Calculated properties

La$_{2}$Hf$_{2}$O$_{5}$Se$_{2}$ (space group I4/mmm, #139) / r2SCAN / effective mass of conduction electrons within the a–b plane: 0.44 m_0